Within r²SCAN, orthorhombic Co3Fe3Ni2 in Pmmm is found to have a net spin moment of 1.84 Bohr magnetons per atom. Within PBEsol, tetragonal GeO6Pb2Ru in I4/m is found to have a net spin moment of 0.20 Bohr magnetons per atom. Within PBE, monoclinic FeO6RuSb2 in C2/m (under 10 GPa pressure) (remark: doubtful) is found to have a net spin moment of 0.31 Bohr magnetons per atom. A 2D form of Se6Sn2V (in-plane εxx = εyy = +3%) was studied in PBE, where its net spin moment equals 0.09 Bohr magnetons per atom. Within PBE+D3(BJ), hexagonal ReS2Se2Ti in P-6m2 is found to have a net spin moment of 0.13 Bohr magnetons per atom. ramsdellite MnO2 in Pnma (+3% biaxial strain in the (001) plane, other dimensions held) was studied in PBE, where its net spin moment equals 0.00 Bohr magnetons per atom. rhombohedral CdMnS2 in R3m was studied in PBEsol (remark: not the ground state), where its net spin moment equals 1.25 Bohr magnetons per atom. Ba2MgOsO6 in Fm-3m (at 3 GPa) was studied in HSEsol, where its net spin moment equals 0.20 Bohr magnetons per atom. Within r²SCAN, tetragonal CsMn2P2 in I4/mmm is found to have a net spin moment of 0.82 Bohr magnetons per atom. Within HSE06, tetragonal F6VZr in I4/mmm is found to have a net spin moment of 0.00 Bohr magnetons per atom. Within r²SCAN, Fe3TeO6 in R3 is found to have a net spin moment of 0.42 Bohr magnetons per atom. Within AM05, tetragonal FeH6K2Li in P4/mmm is found to have a net spin moment of 0.19 Bohr magnetons per atom. Within PBEsol, tetragonal Fe2Ni3Pt3 in P4mm ([001] axis strained uniaxially by -2%) is found to have a net spin moment of 1.16 Bohr magnetons per atom. Within r²SCAN, tetragonal Al2CoCu in P4/mmm ([100] axis strained uniaxially by +1.5%) is found to have a net spin moment of 0.17 Bohr magnetons per atom. Within vdW-DF-cx, monoclinic SnTe4V in P2/m (remark: not the ground state) is found to have a net spin moment of 0.15 Bohr magnetons per atom. Within PBE, MnFeNi6 in P4/mmm is found to have a net spin moment of 1.26 Bohr magnetons per atom. Within LDA, tetragonal CuO2Zn in P-4m2 is found to have a net spin moment of 0.19 Bohr magnetons per atom. Within vdW-DF-cx, rhombohedral AlFeLa2O6 in R-3 is found to have a net spin moment of 0.41 Bohr magnetons per atom. Within r²SCAN, orthorhombic Na3NiO4Pd in Cmcm is found to have a net spin moment of 0.11 Bohr magnetons per atom. trigonal MnO6SnSr2 in P-3m1 was studied in mBJ (remark: not the ground state), where its net spin moment equals 0.30 Bohr magnetons per atom. Within HSE06, Zn2NiO3 in P-3m1 (-3% biaxial strain in the (0001) plane) is found to have a net spin moment of 0.00 Bohr magnetons per atom. Within r²SCAN, fcc cobalt is found to have a net spin moment of 1.87 Bohr magnetons per atom. Measurements on it find a saturation moment per atom of 1.7 μB (fcc, approximate value). orthorhombic Cr2O7V2 in Ima2 was studied in PBE+U, where its net spin moment equals 0.73 Bohr magnetons per atom. Within PBE, monoclinic B4Fe3Os in Pm (-1% (001) biaxial strain) is found to have a net spin moment of 0.54 Bohr magnetons per atom.